Computed values

HSE06 on r2SCAN geometries run on reduced-density amorphous InGaZnO4 (ρ = 5.24 g cm⁻³), O atom (bonded to 1 In, 1 Ga and 2 Zn; to 1 In, 1 Ga and 1 Zn without the defect; 2.87 Å from the defect) at interstitial H (charge -1; as H on metal; nearest metals In at 1.9 Å, In at 2.1 Å, Ga at 3.1 Å, Zn at 3.3 Å and Zn at 3.5 Å) (remark: such values missed their lab check; a learned potential made the glass; usually not the lowest form at this charge; the sign means little, as η is near 1) finished: ¹⁷O quadrupole coupling constant (C_Q) = 2.71 MHz
rev-vdW-DF2 run on HCO adsorbed on Ru(0001) with a precoverage of 9.8 CO nm⁻², slab area 1.02 × 10⁻¹⁴ cm² per cell (remark: this method missed its lab check on clean surfaces) finished: energy of formation from CH4(g), H2O(g) and H2(g) = 1.31 eV
RPBE//r2SCAN+rVV10 run on otherwise H-covered Si(001) with a (2×1) reconstruction, reaction GeH3* → GeH* + H2(g) (elimination from an adsorbed fragment; the group's H leaves with one of its own H atoms) at the two atoms of one dimer (Si-GeH3 and Si-H), slab model with a 2.36 nm² lateral cell (remark: not checked against measurements; a higher saddle may lie on the way; the surface rearranged as it relaxed) finished: activation energy Ea = 1.63 eV, energy barrier of the reverse surface reaction, from adsorbed products = 0.38 eV
r2SCAN+rVV10 run on amorphous SiO2 bearing 4.1 OH groups per square nanometer, surface O atom (bonded to N of the adsorbate; 0.3 Å above the adsorbate-free surface's top heavy atom) beside reacted NF3 (split into FNO (with O from the slab, with no bond to the surface) and 2 × F (on Si)), θ = 0.69 nm⁻² (remark: one small patch, and a learned potential made the glass; the surface is metastable, as it has a lower form; other products may be lower) finished: interatomic distance of the O-N bond (substrate to adsorbate) = 1.11 Å
optB88-vdW//rev-vdW-DF2 run on the reaction MoOCl* → MoCl* + O* on Mo(321) (remark: this method puts whole depositions too far uphill) finished: ΔE_rxn (species adsorbed separately) = -0.13 eV
r2SCAN+rVV10 run on substrate-free HfO2 film 8 cation layers thick, cut parallel to the (100) plane of the monoclinic P21/c crystal, zero adsorbate coverage (remark: the same calculation in HSE06 missed its lab check; the k-mesh can miss a band edge) finished: ionisation potential from the bulk valence band maximum averaged over the two faces = 7.93 eV